DFT results

Q: What does HSE06 give for a two-dimensional (2D) nanosheet of Pb3 S2 Se2 Sn1 (remark: doubtful: it includes the strain energy of another functional's geometry)?
A: The enthalpy of mixing from the two-dimensional end members Sn2SSe and Pb2SSe of the same structure type is 1.785 meV per atom.